Simulation summary

At the rMS-RPBEl level, Au2Pt7 (P-31m) shows a ΔHf of 0.05 eV atom⁻¹.
At the HSE06 level, Zr6SnBi2 (P-62m) shows a ΔHf of -0.50 eV atom⁻¹.